monoclinic SnHfS4 (Cm) by AM05 → calculated E_gap 1.0 eV